Computed values

monoclinic Ag1 Y1 Zn11 (C2/m, no. 12) / r2SCAN / volume-normalised absorption cross-section of a small spherical particle in water over 400–700 nm: 11 μm²/μm³ / volume-normalised absorption cross-section of a small spherical particle in water over 700–1350 nm: 3.7 μm²/μm³
orthorhombic Ag2 Ge1 O5 Ti1 (Cmc2_1, no. 36) / r2SCAN / electron mass parallel to the c-axis: 0.38 mₑ / me* along a: 0.49 mₑ / conduction-band effective mass along b: 0.54 mₑ
triclinic F2 O3 Tc2 (P-1, no. 2) / r2SCAN / effective hole mass 8° away from the [110] direction: 1.6 mₑ / effective hole mass 21° away from the [1−10] direction: 9.2 mₑ / hole effective mass at 16° from the c* axis: 13 mₑ
monoclinic Be1 Cs1 F4 Tl1 (P2_1/m, no. 11) / r2SCAN / hole effective mass along a: 1.4 mₑ / hole mass along the b-axis: 2.7 mₑ
Sr3Al2SnSi (Imm2) / r2SCAN / per-atom electron population of the occupied Si(3p) states: 3.7 / barycentre of the filled part of the Si 3p band referenced to the Fermi energy: -2.05 eV
Ca3Ga2Cl8 (C2/m) / r²SCAN+rVV10 / density of states effective mass of holes: 8.4 mₑ / VB effective density of states at room temperature: 6.1e+20 cm⁻³ / energy separation ΔE to the next valence band: 0.01 eV
MnP4O12 (P21/c) / r²SCAN+U / CBM effective mass: 2.00 mₑ
hexagonal Ba1 Nb3 S6 (P6_3/mcm, no. 193) / r2SCAN / ρλ figure of merit along the worst transport axis: 927 ×10⁻¹⁶ Ω m²